Calculated properties

[LDA] tetragonal CdSe4Zn3 (P-4m2, tetragonal): min. optical phonon freq. at Γ (imag. as negative) = 44.79 cm⁻¹